DFT results

When near-interface Ge dangling bond (back bonds: 2 Ge, 1 O) in Al2O3 on Ge(001) (0.9 Å into the Ge from interface 1, the upper (001) face of Ge against Al2O3, total charge 0, reaction: Ge• + HF → Ge-F + H) is calculated with LC-ωPBE (remark: one path at one site in one model; the released atom ends up bonded, not free; the products have a lower arrangement; not checked against measurements), the energy of the final state relative to the neutral dangling bond alone and HF in the gas is -0.53 eV.

When C adatom over second-layer C, dangling bond backed by three Si, near the SiO2 interface on polar 4H-SiC (0.5 Å into the amorphous SiO2 from interface 1, the Si face, (0001), of 4H-SiC against SiO2, total charge 0, reaction: C• + HF → C-F + H) is calculated with HISS (remark: one path at one site in one model; the released atom ends up bonded, not free; an end point may not be fully relaxed; not checked against measurements), the energy of the final state relative to the neutral dangling bond alone and HF in the gas is -0.74 eV.

We ran HSE06 on an As dangling bond backed by two Ga and one As, near the Al2O3/As-terminated GaAs(001) interface (1.2 Å into the GaAs from interface 1, the upper As-terminated (001) face of GaAs against Al2O3, total charge 0, reaction: As• + HF → As-F + H) (remark: one path at one site in one model; the dangling bond's spin starts on another atom; the released atom ends up bonded, not free; an end point may not be fully relaxed; the path dips below its end; not checked against measurements) and found that its energy of the final state relative to the neutral dangling bond alone and HF in the gas is 0.83 eV.